{"formula": "B3LuPt (010) surface", "sg": "Cmcm", "xc": "RPBE", "H adsorption energy (RPBE) [eV]": -0.58, "E_ads of OH (RPBE) [eV]": -0.61, "H adsorption energy minus OH adsorption energy (RPBE) [eV]": 0.03}
{"formula": "As2FeMo (101) surface", "sg": "P21/m", "case": "slab: large", "xc": "RPBE", "H adsorption energy (RPBE) [eV]": -0.14, "Cl adsorption energy (RPBE) [eV]": -0.60, "difference in energy of adsorption (H minus Cl) at the GGA-RPBE level [eV]": 0.46}
{"formula": "C15b MgNi4Y (100) surface", "xc": "RPBE", "H adsorption energy (RPBE) [eV]": -0.80, "N adsorption energy (RPBE) [eV]": -0.38, "difference in energy of adsorption (H minus N) at the GGA-RPBE level [eV]": -0.41}
{"formula": "Sb2TiZn (101) surface", "sg": "I-42d", "xc": "RPBE", "remark": "relaxed again to a volume 11% larger than its try's", "H adsorption energy (RPBE) [eV]": -0.21}
{"formula": "CaNiAs", "sg": "I41md", "case": "(110) surface", "xc": "RPBE", "H adsorption energy (RPBE) [eV]": -0.44}
{"formula": "Mg3Pd20Si6", "sg": "F-43m", "case": "(111) surface", "xc": "RPBE", "H adsorption energy (RPBE) [eV]": -0.23}
{"formula": "Au8Mg8OsSn10 (100) surface", "sg": "I-4m2", "xc": "RPBE", "H adsorption energy (RPBE) [eV]": 0.01, "S adsorption energy (RPBE) [eV]": -0.86, "difference in energy of adsorption (H minus S) at the GGA-RPBE level [eV]": 0.87}
{"formula": "GaPt2Zn (112) surface", "sg": "I4/mmm", "xc": "RPBE", "H adsorption energy (RPBE) [eV]": -0.17}